Computed values

- (001)-oriented polar orthorhombic Hf0.5Zr0.5O2 (space group Pca2_1) between short-circuited titanium-terminated TiN(111) electrodes, 8 cation planes thick, ordered alloy, rock-salt TiN strained to fit the film, abrupt single-domain model, polarization counted from cubic fluorite, with 1/2 N added for each outermost cation at its top interface, polarized toward the top interface, planes counted from the interface that the polarization points away from: r²SCAN+rVV10 (remark: not checked against measurements) Fermi-level density of states of cation layer 1 0.23 per eV per cation, Fermi-level density of states of cation layer 2 0.014 per eV per cation, Fermi-level density of states of cation layer 3 0.0023 per eV per cation, Fermi-level density of states of cation layer 4 0.0012 per eV per cation, Fermi-level density of states of cation layer 5 0.0074 per eV per cation, Fermi-level density of states of cation layer 6 0.094 per eV per cation
- Sr-doped antipolar orthorhombic Pbca HfO2 with 3.12% Sr on the cation sites and 1.56% charge-compensating O vacancies on the O sites, εxx = εyy = -1% referred to the polar phase's (001) plane, this phase's own lowest-energy orientation, one SQS realization, Hf31SrO63: HSE06 on r²SCAN+rVV10 geometries (remark: not checked against measurements) calculated band gap Eg (counting any defect levels) 5.8 eV
- c-boron nitride, Ru-for-B substitution, N_defect = 1e20 cm^-3, charge state +1, free-carrier scattering omitted: r²SCAN + T-matrix and Boltzmann transport (remark: this method missed its lab check on dopants that give free carriers; the defect's scattering is probably a little low) κL reduction at 300 K 58 %, additional thermal resistivity at 300 K 1.7 m K/kW
- copper (Cu) in Fm-3m, #225, decohesion at a (111) layer of interstitial fluorine atoms, Γ_F = 4.52 nm⁻² (1 per 4 primitive 2D cells), cell charge q = 0, cleavage between atomic planes spaced by 2.06 Å, pre-cleavage state with F in the host: r²SCAN Bader charge on F -0.79 e, shortest F-Cu interatomic distance 2.069 Å, expansion perpendicular to the sheet 0.65 Å
- reaction of the OH⁻ anion with GeH2(OH)–SGeH3 (model compound for GeS2) that cleaves the Ge–S linkage in water, with 3 extra explicit water molecules and 1 M etchant, via an associative route: ωB97M-V/SMD//B3LYP-D4 (remark: this method missed its lab check; no saddle was found, so a constrained structure stands in for it) Gibbs free energy of TS2 (Ge–S bond cleavage) relative to the separated reactants at 25 °C 36.5 kJ mol⁻¹
- the intermediate in the aqueous cleavage of the Ge-H bond of Ge(SiH3)2(OH)-H (a cluster model of SiGe) by F⁻, 3 further explicit waters, etchant at 1 mol/L, associative path; at this point: adduct: B3LYP-D4/C-PCM length of the Ge–H bond to the leaving group 1.536 Å, Ge-F bond length (entering group) 2.353 Å, angle of the new bond relative to the bond to the leaving group 82 deg
- clean (001) surface of C54-type TiSi2, acetylacetone (enol) adsorbed, lateral cell area: 1.57 nm²: optB88-vdW//r²SCAN+rVV10 (remark: not checked against measurements; the slab has a lower form) energy of molecular adsorption, with negative values meaning bound -2.38 eV
- t-HfO2 (space group P42/nmc) co-doped with 6.25% Gd and 3.12% Si on cation sites plus 1.56% compensating V_O per O site, stress-free, Hf29Gd2SiO63 SQS supercell, one configuration: r²SCAN+rVV10 (remark: the tetragonal cell is distorted, and is tetragonal only on average; the cell is held, and may deform if free; the atoms moved further after the cell was relaxed, which leaves some stress) effective phonon frequency of the polar modes 229 cm^-1